* cobalt tin fluoride CoSnF6 (space group R-3), Cu substituting for Co, 1 out of 4: r2SCAN cell spin magnetic moment 10 Bohr magnetons, largest atomic spin magnetic moment 2.743 Bohr magnetons
* cesium beryllium bromide CsBeBr3 (space group R3m), neutral Cu interstitial defect, 35 atoms per supercell: r2SCAN cell spin magnetic moment 1 Bohr magnetons, largest atomic spin magnetic moment 0.173 Bohr magnetons
* copper indium chromium sulfide CuInCr4S8 (space group F-43m), As substituting for S (next to 3 Cr and 1 In), 1 out of 16: GAM cell spin magnetic moment 23 Bohr magnetons, largest atomic spin magnetic moment 3.231 Bohr magnetons
* strontium magnesium titanium oxide SrMg2Ti2O7 (space group Imm2), neutral interstitial Sr, 24 atoms per supercell: SOGGA (remark: doubtful: the moment doesn't fit the electron count, so bands are partly filled on this k-mesh) cell spin magnetic moment 0.505 Bohr magnetons, largest atomic spin magnetic moment 0.128 Bohr magnetons
* Ge2As2Te5 (space group P-3m1), Cr substituting for Ge, 1 in 8: Hartree-Fock cell spin magnetic moment 4 Bohr magnetons, largest atomic spin magnetic moment 3.782 Bohr magnetons
* rock-salt YN (space group Fm-3m), Pd substituting for Y, 1 out of 16: r2SCAN (remark: doubtful) cell spin magnetic moment 1 Bohr magnetons, largest atomic spin magnetic moment 0.568 Bohr magnetons
* gallium aluminum phosphide Ga5Al2P7 (space group R3m), neutral P vacancy defect (site 3 of 7), 42 atoms per supercell: PBEsol (remark: doubtful: the moment doesn't fit the electron count, so bands are partly filled on this k-mesh) cell spin magnetic moment 0.849 Bohr magnetons, largest atomic spin magnetic moment 0.080 Bohr magnetons
* Ba2P7I (space group P2_1/m), Se substituting for P (site 5 of 5), 1 out of 28: TASK cell spin magnetic moment 1 Bohr magnetons, largest atomic spin magnetic moment 0.187 Bohr magnetons
* wolframite-type ZnWO4, Ga substituting for W, x_Ga = 25%: r2SCAN cell spin magnetic moment 3 Bohr magnetons, largest atomic spin magnetic moment 0.835 Bohr magnetons
* double perovskite Ba2MgUO6, H substituting for O, 1 out of 18: r2SCAN cell spin magnetic moment 1 Bohr magnetons, largest atomic spin magnetic moment 0.660 Bohr magnetons
* wurtzite MgTe (space group P63mc), Ge substituting for Te, 1 in 18: optB88-vdW+SOC cell spin magnetic moment 1.977 Bohr magnetons, largest atomic spin magnetic moment 0.515 Bohr magnetons, maximum magnitude of the site-projected orbital moment 0.026 Bohr magnetons
* A-site-ordered spinel CuGaCr4S8, neutral interstitial Cu, 28 atoms per supercell: SOGGA11 (remark: not the ground state) cell spin magnetic moment 23.09 Bohr magnetons, largest atomic spin magnetic moment 2.730 Bohr magnetons
* Nb2FePtSn2 intermetallic (space group I-42d), neutral Nb on the Fe site, 24 atoms per supercell: MS1 cell spin magnetic moment 2.923 Bohr magnetons, largest atomic spin magnetic moment 1.134 Bohr magnetons
* Rb2AsP2 (space group Fmmm), Se substituting for As, 1 out of 6: r2SCAN cell spin magnetic moment 1 Bohr magnetons, largest atomic spin magnetic moment 0.101 Bohr magnetons
* CsRbHOCl (space group Cm), neutral Cl vacancy, 30-atom cell: N12 (remark: doubtful) cell spin magnetic moment 0.082 Bohr magnetons, largest atomic spin magnetic moment 0.002 Bohr magnetons
* GaAl2N2P (space group P1), neutral Al vacancy (site 2 of 4), 24-atom cell: BLYP (remark: doubtful) cell spin magnetic moment 0.498 Bohr magnetons, largest atomic spin magnetic moment 0.245 Bohr magnetons